Computed values

β-Si₃N₄(0001) surface with OH and NH densities of 6.0 and 6.0 nm⁻², respectively, reaction AcOH → OAc* + H* (by O-H scission, opening one of the surface's Si-N bonds; AcOH = acetic acid), cell footprint 1.50 nm², gas pressure set to 10 Pa by transition-state theory on ωB97M-V//r2SCAN+rVV10 (remark: r2SCAN+rVV10 missed its lab check on sticking probabilities; a higher saddle may lie on the way; a lower path may exist; the product can fall back, so it assumes a further step that takes 1 s; the slab has a lower form; with estimated vibrations) => lg(r_net / s⁻¹) per site, competing pathways excluded, T = 150 °C -21.6, lg(r_net / s⁻¹) per site, competing pathways excluded, T = 250 °C -20.2, lg(r_net / s⁻¹) per site, competing pathways excluded, T = 350 °C -19.2, lg(r_net / s⁻¹) per site, competing pathways excluded, T = 450 °C -18.5
clean Cu(111), reaction SiH3(NSi2H6) → SiH3* + NSi2H6*, cell footprint 0.88 nm², gas pressure set to 10 Pa by transition-state theory on rev-vdW-DF2//r2SCAN+rVV10 (remark: this method missed its lab check on sticking probabilities; the product can fall back, so it assumes a further step that takes 1 s; with estimated vibrations) => lg(r_net / s⁻¹) per site, competing pathways excluded, T = 150 °C -12.2, lg(r_net / s⁻¹) per site, competing pathways excluded, T = 250 °C -12.8, lg(r_net / s⁻¹) per site, competing pathways excluded, T = 350 °C -13.1, lg(r_net / s⁻¹) per site, competing pathways excluded, T = 450 °C -13.4